Simulation summary

amorphous multicomponent oxide with In, Ga and Zn cations in a mole ratio of 10:1:1, O atom (bonded to 4 In; 2.86 Å from the defect) at an O vacancy holding one H (charge -1; as H on metal; the missing O was bonded to 4 In; nearest metals In at 2.0 Å, In at 2.4 Å, Zn at 2.6 Å, In at 2.8 Å and In at 2.8 Å)
functional: LAK on r2SCAN geometries
remark: such values missed their lab check; a learned potential made the glass; it may ionize in a larger cell; metals trap two of the electrons, and in HSE06 such forms are almost never as stable as charge +1; includes a lasting rearrangement of the glass
C_Q (e²qQ/h) of ¹⁷O: -3.56 MHz

atomic H adsorbed on Al-terminated θ-CuAl2(001) precovered with 3.8 (Cp) per nm², 1.83 nm² cell
functional: rev-vdW-DF2
remark: this method missed its lab check on clean surfaces; the surface itself rearranges; the search may have missed a lower arrangement of the layer; the clean surface's cell may differ in width
E$_{ads}$ − E$_{ads}$(clean surface), positive if weaker: -0.14 eV

isolated Hf adatom at the B-type step (triangular microfacet) on Ir(111)
functional: transition-state theory on RPBE with r2SCAN+rVV10's prefactor
remark: the same calculation in r2SCAN+rVV10 missed its lab check on barriers
hop frequency per pathway along the bottom of the step at 25 °C: 120 s⁻¹
hop frequency per pathway along the bottom of the step at 100 °C: 13000 s⁻¹
hop frequency per pathway along the bottom of the step at 250 °C: 2.6e+06 s⁻¹
hop frequency per pathway along the bottom of the step at 400 °C: 4.9e+07 s⁻¹

HfZrO4 (space group Pc), Sc on Hf's site next to a vacancy of O, on the O site with 2 Hf + 2 Zr neighbours at a mean 2.19 Å, net spin 1 μB at charge 0 and 0 μB at charge -1, in a metastable form at charge 0
functional: HISS
remark: the host also self-traps holes; such values missed their lab check
emission linewidth at 0 K for hole capture by the -1 charge state: 0.51 eV

amorphous In-Zn-O with In:Zn = 2:1, O atom (bonded to 3 In; 2.65 Å from the defect) at interstitial H (charge -1; as a hydroxyl; nearest metals In at 2.6 Å, In at 2.8 Å, In at 2.8 Å, In at 2.8 Å and In at 3.2 Å)
functional: HSE06 on r2SCAN geometries
remark: such values missed their lab check; a learned potential made the glass; it may ionize in a larger cell; metals trap two of the electrons, and in HSE06 such forms are almost never as stable as charge +1; includes a lasting rearrangement of the glass
C_Q (e²qQ/h) of ¹⁷O: 4.89 MHz

a regular Al-O bond near the interface of amorphous Al2O3 on SnO(001), 0.4 Å into the amorphous Al2O3 from interface 1, total charge 0, reaction: Al-O + H2O → Al-OH + H-O
functional: HISS
remark: one path at one site in one model; may include a change elsewhere in the stack; not checked against measurements
energy barrier from the initial state to the transition state: 0.32 eV
back-reaction barrier, E$_b$,rev: 1.37 eV
reaction energy, ΔE: -1.06 eV

reaction Ni(acac)2(g) + SiH3CH3(g) → NiSi(s) + 2 Hacac(g) + 1/5 CH2CCHCCH(g) + 8/5 H2(g), Hacac: acetylacetone (enol), acac: acetylacetonate
functional: rev-vdW-DF2
remark: this method missed its lab check, putting depositions too far uphill
electronic energy change of the reaction, ΔE: -0.13 eV
ΔG$_{rxn}$ (200 °C, each gas at 1 bar): -1.47 eV
ΔG$_{rxn}$ (300 °C, each gas at 1 bar): -1.72 eV
ΔG$_{rxn}$ (400 °C, each gas at 1 bar): -1.96 eV

bare Re(0001) substrate, ordered monolayer of the carboxylic acid C11H5F17O2 (R-COOH → RCOO* + ½ H2, R = 1H,1H,2H,2H-perfluorodecyl), 2.54 molecules/nm², 1 per cell
functional: optB88-vdW on rev-vdW-DF2 geometries
remark: this kind of calculation missed its lab check; such changes were mostly too negative; noisy by about 0.05 eV
Φ$_{coated}$ − Φ$_{uncoated}$: 0.16 eV